formula & symmetry & system & functional & remark & result \\
\hline
tetragonal Hf₄NbZn₅ & P4/mmm & (101) facet, 6.5 Å thick film & DFT (PBEsol) & - & density of states N(E) averaged over approximately E_F ± 0.2 eV 1.044 states/eV per atom \\
monoclinic Sr₅AgO₆ & C2/m & (010) facet, 10.5 Å thick film & r2SCAN+D4 & - & density of states N(E) averaged over approximately E_F ± 0.2 eV 0.395 states/eV per atom \\
rhombohedral Fe₃Co₂Ni₂ & R3m & (112̄0) facet, 3.7 Å thick film & r2SCAN meta-GGA & - & density of states N(E) averaged over approximately E_F ± 0.2 eV 0.734 states/eV per atom; DOS spin polarization near E_F -54.69 %; largest local spin magnetic moment μ_spin 3.191 μB \\
HgTl & - & (110) film, about 11 Å thick, with Mg for the outermost Hg & WC & doubtful & density of states N(E) averaged over approximately E_F ± 0.2 eV 0.472 states/eV per atom \\
hexagonal Zr₃Pt₂PdZn₃ & P6̄2m & (101̄0) facet, 12.4 Å thick film & HSE06 hybrid DFT & - & density of states N(E) averaged over approximately E_F ± 0.2 eV 0.528 states/eV per atom \\
tetragonal Y₂PdGe₂ & P4/mbm & (100) facet, 6.8 Å thick film & r2SCAN+SOC & doubtful & density of states N(E) averaged over approximately E_F ± 0.2 eV 0.435 states/eV per atom \\
HfPtPdCu & I-4m2 & (100) surface, 5.9 Å film & SOGGA & - & density of states N(E) averaged over approximately E_F ± 0.2 eV 0.860 states/eV per atom \\
tetragonal SrMnNiAs₂ & I4̄m2 & - & r2SCAN meta-GGA & - & density of states N(E) averaged over approximately E_F ± 0.2 eV 0.453 states/eV per atom; DOS spin polarization near E_F 59.88 %; largest local spin magnetic moment μ_spin 3.472 μB \\
Nb3W2Mo2 & R-3m & (10-11) surface, 7.7 Å film & HISS & - & density of states N(E) averaged over approximately E_F ± 0.2 eV 0.687 states/eV per atom \\
tetragonal TiPt₈ & I4/mmm & (100) facet, 8.3 Å thick film & DFT (PBEsol) & - & density of states N(E) averaged over approximately E_F ± 0.2 eV 1.225 states/eV per atom \\
ZrPd5In4 & P4/mmm & (110) surface, 9.4 Å film & MS-B86bl & doubtful & density of states N(E) averaged over approximately E_F ± 0.2 eV 0.437 states/eV per atom \\
orthorhombic Pd₅Sn₂ & Ibam & (110) facet, 11.5 Å thick film & HISS & - & density of states N(E) averaged over approximately E_F ± 0.2 eV 0.324 states/eV per atom \\